When Pb2Cl5F in I4mm is calculated with DFT (LDA), the average electron effective mass is 0.38 m_e.
We ran MACE-MPA-0 (machine-learned potential) on Hf3Ta4C7 in R-3m and found that its Voigt–Reuss–Hill shear modulus is 219.5 GPa, its Young's modulus (Voigt–Reuss–Hill average) is 540.8 GPa, its elastic stiffness constant C11 is 616.6 GPa, its elastic stiffness constant C12 is 184.0 GPa, its elastic stiffness constant C13 is 204.0 GPa and its elastic stiffness constant C33 is 606.9 GPa.